Simulation summary

rhombohedral HgIn4P4S [R3m], fluorine substitutional on sulfur (FS), in the growth that favours it most by r2SCAN+rVV10 with HSE06 band edges (remark: further charges may be stable) → formation energy for E_F in the middle of the band gap 0.68 eV
hexagonal KNbS2 (potassium niobium sulfide) [P63/mmc], niobium vacancy defect (VNb), in the growth that favours it most by r2SCAN with HSE06 band edges (remark: further charges may be stable) → formation energy for E_F in the middle of the band gap 3.96 eV
triclinic Ba8Al10O5(BO3)12 [P-1], dysprosium substitutional on barium (DyBa), site 2i at 0.3 0.93 0.85, in the growth that favours it most by r2SCAN with HSE06 band edges → formation energy for E_F in the middle of the band gap -0.04 eV
CaSnO3 [R-3], Li on Ca's site, in the growth that favours it most by r2SCAN with HSE06 band edges → formation energy for E_F in the middle of the band gap 0.82 eV
monoclinic Y2ZnO4 (yttrium zinc oxide) [C2/m], aluminum substitutional on zinc (AlZn), in the growth that favours it most by r2SCAN with HSE06 band edges (remark: further charges may be stable) → formation energy for E_F in the middle of the band gap -0.13 eV
4H-ZnS, indium substitutional on zinc (InZn), site 2a at 0 0 0, in the growth that favours it most by r2SCAN with HSE06 band edges (remark: further charges may be stable) → formation energy for E_F in the middle of the band gap 0.21 eV
tetragonal ordered KMgAs0.5P0.5 [P4mm], interstitial hydrogen atom (H_i), in the growth that favours it most by r2SCAN+rVV10 with HSE06 band edges (remark: further charges may be stable) → formation energy for E_F in the middle of the band gap 1.47 eV
wurtzite-stannite Cu2HgSiSe4, fluorine substitutional on selenium (FSe), site 4b at 0.23 0.16 0.36, in the growth that favours it most by r2SCAN with HSE06 band edges → formation energy for E_F in the middle of the band gap 1.08 eV